compound, space group, case, theory, remark, result
cubic Hf4CN3, "Pm-3m, No. 221", -, GGA-PBE, -, average volume per atom 12 Å³/atom
Ag2GeO2, C2/c, +1% uniaxial strain along [001], GGA-PBEsol, -, unit-cell parameter a 8.051 Å; b 8.531 Å; lattice constant c 5.585 Å; volumetric mass density 7.033 g/cm^3; mean NN distance 1.995 Å; shortest O nearest-neighbour distance 1.920 Å
orthorhombic Hf2N2O, "Cmc21, No. 36", -, GGA-PBE, doubtful, hole effective mass mh* harmonically averaged over directions 1.957 mₑ
trigonal FeCrSeTe, "P3m1, No. 156", -, PW91, doubtful: it includes the strain energy of another functional's geometry, ΔEf 0.0 eV per atom
CdSnSe2, -, "two-dimensional crystal, uniaxial strain εxx = +0.75%, x ∥ shortest lattice vector", GGA-PBE, doubtful, electron affinity (EA) 4.2 eV
trigonal ordered Sn0.125Ge0.625Si0.25, "P3m1, No. 156", "P3m1 ordering, 40% unlike pairs", LDA, doubtful: it includes the strain energy of another functional's geometry, total energy with respect to the P3m1 configuration with 20% unlike-atom pairs 1.770 meV per atom
K5NaSe3, P-62m, -, vdW-DF2, -, ΔEf -1.2 eV per atom
Zn2SeTe, P3m1, +1.5% shear strain between [11-20] and [1-100], PET-OMAD-S (machine-learned potential), -, lowest optical-branch frequency at the BZ center (negative for an imaginary mode) 44.22 cm-1
Al2Cu, I4/mmm, +2% uniaxial strain along [100], PET-MAD-S 1.6 (machine-learned potential), -, E(ε) − E(0) 1.943 meV per atom; stress along the uniaxial loading direction (positive for tension) 2.142 GPa
A-gadolinium oxide, -, -, PET-OMat-S+D3(BJ) (machine-learned potential), -, stiffness matrix element C44 73.82 GPa
cubic BaPbO3, Pm-3m, -, LDA, doubtful: it includes the strain energy of another functional's geometry, ΔEf -2.0 eV per atom
hexagonal ordered RuSn0.5Si0.5, "P-6m2, No. 187", -, PET-OMat-S (machine-learned potential), without LO-TO splitting, highest optical phonon frequency at Γ 365 cm-1